Computed values

formula & symmetry & system & theory & remark & top optical phonon [cm-1] \\
\hline
intermetallic Ca$_{2}$ScAg$_{3}$ & P4/mmm & - & HSE06 hybrid DFT & without LO-TO splitting & 173 \\
GaAlTe2 & P-6m2 & - & vdW-DF2 & without LO-TO splitting & 402 \\
MnFe2Co3 & P4/mmm & -2.4% biaxial strain in the (110) plane & MACE-MPA-0 (machine-learned potential) & without LO-TO splitting & 268 \\
A15 V3Sb & Pm-3n & - & PET-OMat-S (machine-learned potential) & without LO-TO splitting & 266 \\
Li$_{2}$SrI$_{4}$ (lithium strontium iodide) & C2/m & - & DFT (PBEsol) & without LO-TO splitting & 312 \\
HfTi$_{3}$Ga$_{2}$N$_{2}$ (hafnium titanium gallium nitride) & P3m1 & - & DFT (PBEsol) & without LO-TO splitting & 596 \\
Zn3Al2Te6 & R3 & - & r2SCAN meta-GGA & without LO-TO splitting & 315 \\
La$_{2}$MnCoSi$_{6}$ (lanthanum manganese cobalt silicide) & Amm2 & -2.25% equibiaxial strain in (001) & DFT (PBEsol) & without LO-TO splitting & 413 \\
low-pressure Mg$_{3}$BN$_{3}$ & - & +1.5% equibiaxial strain in (0001) & DFT (PBEsol) & without LO-TO splitting & 1798 \\
CdLa$_{3}$O (cadmium lanthanum oxide) & Pm$\bar{3}$m & +1% uniaxial deformation along [110] & PET-MAD-S 1.6 (machine-learned potential) & without LO-TO splitting & 321 \\
D019 Mn$_{3}$Ge & - & -0.75% uniaxial deformation along [0001] & HSE06 hybrid DFT & without LO-TO splitting & 241 \\
CdInPS & R3m & - & r2SCAN meta-GGA & without LO-TO splitting & 316 \\
Ca$_{2}$LaNbO$_{6}$ (calcium lanthanum niobium oxide) & C2/m & - & r²SCAN+D3(BJ)-ATM & without LO-TO splitting & 759 \\
Ta$_{2}$NbSnS$_{8}$ (tantalum niobium tin sulfide) & Pmm2 & - & HSE06+D3(BJ) & without LO-TO splitting & 412 \\
KInSe$_{2}$ (potassium indium selenide) & P$\bar{3}$m1 & - & r²SCAN+D3(BJ) & without LO-TO splitting & 201 \\
LuCoIrGe2 & I-4m2 & on the lattice of LaCoIrGe2 & DFT (PBEsol) & without LO-TO splitting & 250 \\
MgHfPtZn & F-43m & at 10 GPa & SevenNet-l3i5 (machine-learned potential) & without LO-TO splitting & 312 \\
In3Ga5P2As6 & R3m & +1.6% biaxial strain in the (0001) plane & r2SCAN meta-GGA & without LO-TO splitting & 359 \\
In$_{6}$AsP$_{3}$Sb$_{2}$ & P1 & - & r2SCAN meta-GGA & without LO-TO splitting & 314 \\
intermetallic La$_{3}$In$_{2}$ & Immm & - & SG4 & without LO-TO splitting & 157 \\
Mg2Al2S2Se3 & P-3m1 & - & PET-MAD-S 1.6+D3(BJ) (machine-learned potential) & without LO-TO splitting & 551 \\
intermetallic MnGa$_{2}$ & P4/mmm & - & PET-OMat-S (machine-learned potential) & without LO-TO splitting & 300 \\
intermetallic BaPdAg$_{2}$ & R$\bar{3}$m & - & DFT (PBEsol) & without LO-TO splitting & 179 \\
CsRbLiInH$_{6}$ & P3m1 & - & DFT (PBEsol) & without LO-TO splitting & 1328 \\
ilmenite-type ZnSiO3 & R-3 & - & DFT (PBEsol) & without LO-TO splitting & 767 \\
CsNaOsO4 & I-4 & -1.5% biaxial strain in the (100) plane & r2SCAN meta-GGA & without LO-TO splitting & 900 \\
GeTe$_{2}$ & P2$_{1}$/c & - & r²SCAN+D3(BJ) & without LO-TO splitting & 244 \\
Li$_{2}$MgZnN$_{2}$ (lithium magnesium zinc nitride) & R3m & +1.5% shear, axes [11$\bar{2}$0] and [1$\bar{1}$00] & DFT (PBEsol) & without LO-TO splitting & 551 \\
Ag$_{2}$Ga$_{2}$GeO$_{6}$ & C2/m & under 9 GPa pressure & PET-OMAD-S (machine-learned potential) & without LO-TO splitting & 646 \\
CsSrP (cesium strontium phosphide) & R$\bar{3}$m & - & PET-OMat-S (machine-learned potential) & without LO-TO splitting & 218 \\
intermetallic PtCuAl & P$\bar{3}$m1 & - & SevenNet-0 (machine-learned potential) & without LO-TO splitting & 248 \\
V$_{5}$Ge (vanadium germanide) & Cmmm & - & PET-OMat-S (machine-learned potential) & without LO-TO splitting & 311 \\